DFT results

Nb2S9 in P-1, Te substituting for S (site 5 of 9), 2.78% Te | r2SCAN+D3(BJ) | unit-cell parameter a: 7.841 Å | unit-cell edge length b: 7.989 Å | c lattice constant: 8.110 Å | d_avg (doped site to nearest atom): 2.609 Å | relative change in volume per atom: 2.164 %
SrBi2HfO6 in R3, Sb substituting for Bi (site 2 of 2), 1 in 6 | HSE06 hybrid DFT | unit-cell parameter a: 6.051 Å | c lattice constant: 15.47 Å | mean dopant–neighbour distance over the 6 closest atoms: 2.490 Å | relative change in volume per atom: 3.188 %
In5AlAs4Sb2 in P1, Bi dopant on a Sb site (next to 1 Al and 3 In), on 1 of 4 sublattice sites | r2SCAN meta-GGA | unit-cell parameter a: 4.373 Å | unit-cell edge length b: 7.218 Å | c lattice constant: 11.58 Å | mean dopant–neighbour distance over the 4 closest atoms: 2.814 Å | relative change in volume per atom: 0.925 %
HfZrSbAs in P-3m1 | r2SCAN meta-GGA | unit-cell parameter a: 3.919 Å | c lattice constant: 13.25 Å | crystal density: 8.789 g/cm³ | mean NN distance: 2.737 Å | shortest nearest-neighbor distance: 2.668 Å
tetradymite-type Bi2Te2Se, Si dopant on a Se site, on 1 of 7 sublattice sites | r2SCAN+D3(BJ) | unit-cell parameter a: 4.284 Å | c lattice constant: 30.74 Å | mean dopant–neighbour distance over the 6 closest atoms: 2.961 Å | relative change in volume per atom: -1.716 %
Ag2TeI6, Sb dopant on a Te site in a sheet, on 1 of 4 sublattice sites | r2SCAN meta-GGA | unit-cell parameter a: 7.444 Å | geometric thickness (center to center of the outermost atoms): 3.539 Å | mean dopant–neighbour distance over the 6 closest atoms: 3.030 Å | per-atom area change ΔA/A0: -0.838 %
wolframite-type MgMoO4, Mn dopant on a Mo site, on 1 of 4 sublattice sites | r2SCAN meta-GGA | unit-cell parameter a: 4.661 Å | unit-cell edge length b: 5.637 Å | c lattice constant: 4.846 Å | mean dopant–neighbour distance over the 4 closest atoms: 1.753 Å | relative change in volume per atom: -2.297 %
Ca2Nb2O7 in Fd-3m, Y dopant on a Ca site, on 1 of 8 sublattice sites | r2SCAN meta-GGA | unit-cell parameter a: 10.43 Å | mean dopant–neighbour distance over the 2 closest atoms: 2.188 Å | relative change in volume per atom: -0.112 %